Computed values

* dissociative electron ionisation of isolated NiCl2(PH3) (products: NiCl2, PH3⁺, 2 e⁻): B2GP-PLYP-D3(BJ)//ωB97X-D3(BJ) (remark: not checked against measurements) thermochemical threshold energy at 0 K 10.54 eV